{"compound": "layered hexagonal (held flat) AlN with La on 16.7% of the cation sites", "system": "clamped to the wurtzite phase's (0001) plane at +2% biaxial strain, one quasi-random Al40La8N48 cell", "method": "LDA", "remark": "not checked against measurements", "relative energy with respect to the wurtzite film [meV per formula unit]": 327.7}
{"compound": "wz-Zn0.67Mg0.33O with Ga and compensating vacancies on 12.5% and 6.25% of the cation lattice sites, respectively", "system": "stress-free, single Zn23Mg16Ga6O48 special quasirandom structure, lowest-barrier path found without constraints for polarization reversal in 48 formula units", "method": "r2SCAN+rVV10", "VTS per cation [Å³]": 23.22, "saddle-point c/a ratio": 1.569, "computed band gap (at the transition state) [eV]": 1.9}